CoNi3 (R-3m); HSE (remark: doubtful: the cell isn't fully relaxed); V/N 11.1 Å³ per atom